{"formula": "molybdenite (MoS2)", "sg": "P63/mmc", "case": "interstitial nickel atom (Ni_{i})", "xc": "DD-RSH-CAM", "remark": "a lower state may be missing; less sure for a partly filled d or f shell; a charge may not be stable; this method missed its lab check", "(+2/+1) charge transition level below the CBM [eV]": 0.41, "(+1/0) charge transition level below the CBM [eV]": 0.22}
{"formula": "amorphous Na2Si2O5 network", "case": "one N2 molecule, at rest in the lowest-energy site of one cell, centered 2.44 Å from the nearest atom of the pristine glass, shortest contact N–Na 2.48 Å", "xc": "r2SCAN+rVV10", "remark": "a learned potential made the glass", "atoms-in-molecules (AIM) net molecular charge [e]": -0.04, "molecular bond length d [Å]": 1.110, "displacement of the most displaced atom of the amorphous host [Å]": 0.24, "E_strain (glass) [eV]": 0.09}
{"formula": "amorphous In-Ga oxide (In:Ga = 3:1)", "case": "In atom (bonded to 5 O; to 6 O without the defect; 2.82 Å from the defect) at interstitial H (charge -1; as a hydroxyl; nearest metals In at 2.4 Å, In at 2.6 Å, In at 2.8 Å, In at 2.8 Å and In at 3.5 Å)", "xc": "r²SCAN", "remark": "not checked against measurements; a learned potential made the glass; it may ionize in a larger cell; metals trap two of the electrons, and in HSE06 such forms are almost never as stable as charge +1; includes a lasting rearrangement of the glass; without the cell's charged background, about 0.2 eV higher per unit of positive charge; with the core hole its sign may differ", "initial-state In 1s core-level binding energy shift relative to the In average in the defect-free film [eV]": -0.13, "In 1s binding energy shift in the initial-state approximation, relative to the same atom without the defect [eV]": -0.12}
{"formula": "cyclo[CH(SiI)CHCHCHCH]* dissociating to (Cp)* + SiI* on the silicon/titanium-terminated C54-TiSi2(131) surface (axes a < b < c)", "xc": "harmonic transition-state theory on rev-vdW-DF2", "remark": "this method missed its lab check on barriers", "base-10 logarithm of the forward reaction rate constant in s⁻¹ at 200 °C": 5.3, "base-10 logarithm of the forward reaction rate constant in s⁻¹ at 300 °C": 6.8, "base-10 logarithm of the forward reaction rate constant in s⁻¹ at 400 °C": 7.8, "log₁₀(k_−1/s⁻¹), reverse step, per site with θ = 1 for each reacting adsorbate, T = 300 °C": -5.3}
{"formula": "C", "sg": "Fd-3m", "case": "Mo on C's site, charge -1, spin 1/2, about D2d symmetry, nucleus: Mo with 12 C at 1.86 to 2.59 Å, part of the defect and with the most spin", "xc": "DD-PBE0 on HSE06 geometries", "N↑ − N↓ in the atom's Voronoi cell [electrons]": 0.708}
{"formula": "elementary step N2O* → NO* + N* on the Ru(0001) surface precovered by 3.1 Me-amd nm⁻²", "case": "1.59 nm² cell, Me-amd: N,N'-dimethylacetamidinate", "xc": "RPBE//rev-vdW-DF2", "remark": "the top lies below the separated reactants or products", "transition-state energy relative to the gas-phase reactant [eV]": 0.40}
{"formula": "gaseous Co(CO)(NO)(PMe3)", "case": "name: carbonyl(nitrosyl)(trimethylphosphine)cobalt", "xc": "binary-encounter-Bethe (BEB) theory on Hartree-Fock orbitals with an ωB97M-V threshold", "remark": "not checked against measurements; its ionization threshold is unsure; spin-contaminated", "total electron impact ionisation cross-section at 8 eV [Å²]": 0.194, "total electron impact ionisation cross-section at 10 eV [Å²]": 0.537, "total electron impact ionisation cross-section at 12 eV [Å²]": 1.06, "total electron impact ionisation cross-section at 15 eV [Å²]": 2.15, "total electron impact ionisation cross-section at 20 eV [Å²]": 5.40, "total electron impact ionisation cross-section at 30 eV [Å²]": 11.4}
{"formula": "uncovered W(110) surface", "case": "reaction Me* → CH2* + H* (ligand's decomposition on a metal; following CH4 → Me* + H), 1.13 nm² surface cell", "xc": "r2SCAN+rVV10", "net Bader charge of the reacting C atom at the saddle point [e]": -0.73, "net Bader charge of the reacting H atom at the saddle point [e]": -0.20}
{"formula": "stepped Rh(100) surface with a single Zr adatom at a close-packed step", "xc": "transition-state theory on r2SCAN+rVV10 with PBEsol's prefactor", "remark": "this method missed its lab check on barriers; the program warned about an electronic state; the slab's magnetism may be an artefact", "rate constant k(25 °C) per path for terrace hops [s⁻¹]": 0.081, "rate constant k(100 °C) per path for terrace hops [s⁻¹]": 40, "rate constant k(250 °C) per path for terrace hops [s⁻¹]": 48000, "rate constant k(400 °C) per path for terrace hops [s⁻¹]": 2.4e+06}
{"formula": "otherwise clean, siloxane-terminated (0001) surface of α-quartz SiO2 at an adsorbed HBr coverage of 7.0 nm⁻²", "case": "1.44 nm² surface cell", "xc": "HSE06//r2SCAN+rVV10", "remark": "a rebuilt layer, which a real surface needn't reach", "CBM of the slab's upper half vs. vacuum [eV]": -1.56}
{"formula": "Si (Fd-3m) with Zn on 0.781% of the Si sites (3.9×10²⁰ cm⁻³)", "case": "periodic array of neutral dopants, at the undoped r2SCAN lattice, no spin-orbit coupling", "xc": "r²SCAN", "remark": "not checked against measurements; its carriers are neither clearly free nor bound; the valence band edge is ill-defined", "theoretical mean in-gap impurity-band position ⟨EIB⟩ − E_VBM [eV]": 0.11, "theoretical lower edge of the impurity band (IB) in the bandgap relative to EV [eV]": 0.01, "theoretical in-gap impurity band maximum above the valence band edge [eV]": 0.24, "fractional occupancy f of the in-gap impurity band [%]": 38, "Zn character of the in-gap impurity band [%]": 11, "fraction of the in-gap impurity band localized on the nearest neighbors of Zn [%]": 21}
{"formula": "bare β-Ga2O3(010)", "case": "O atom (in ClMoO2; bonded to Mo, and to Ga of the surface) of reacted MoO2Cl2 (split into ClMoO2 (on Ga and O) and Cl (on Ga)), coverage 0.73 per nm²", "xc": "HSE06 ΔSCF on r2SCAN+rVV10 geometries", "remark": "not checked against measurements; the surface is metastable, as it has a lower form; other products may be lower", "O 1s binding energy minus that of O bonded to Mo in gaseous MoO2Cl2 [eV]": -1.41}
{"formula": "Int-1 of the acidic (H3O⁺) hydrolysis of Si–Ge in the SiGe model cluster Si(OH)3–GeH3 (aqueous)", "case": "3 further explicit waters, etchant at 1 mol/L, associative path; at this point: adduct", "xc": "B3LYP-D4/C-PCM", "Si–Ge(leaving group) distance [Å]": 2.392}
{"formula": "Σ97 (978)[11-2] symmetric tilt grain boundary in bcc Ta", "xc": "PBEsol + Landauer transport", "remark": "the same calculation in r2SCAN missed its lab check; may depend on the cell's size", "area-normalized resistance [fΩ m²]": 0.841, "electron reflection coefficient R (mean) [%]": 59.8, "Landauer G/A [×10¹⁵ S/m²]": 0.7102}
{"formula": "reaction of ZrCl4 with CH3SH to form Zr(CH3S)Cl3 and HCl in the gas phase", "xc": "ωB97X-D3(BJ)", "length of the reacting Zr–Cl bond in the first reactant [Å]": 2.31, "Mayer bond order of the reacting Zr-Cl bond in the first reactant": 1.12, "Zr partial charge in the first reactant (Hirshfeld scheme) [e]": 0.63, "length of the reacting H–S bond in the second reactant [Å]": 1.34, "Mayer bond order of the second reactant's reacting hydrogen–sulfur bond": 0.98}
{"formula": "Ga-site-doped GaP (F-43m) with 7.7×10²⁰ Be atoms per cm³ (3.12% of that sublattice)", "case": "neutral dopants in a periodic supercell, undoped r2SCAN lattice parameters, without SOC", "xc": "HSE06 on r2SCAN geometries", "remark": "not checked against measurements", "conduction band energy at the L point with respect to the CBM in the pristine host [eV]": 0.240, "dopant-induced change in the L-valley offset from the conduction band edge [eV]": -0.004, "Ec(Γ) − E_CBM in the undoped host [eV]": 0.508, "Δ(EΓ − Ec) of the Γ conduction valley on doping [eV]": 0.003}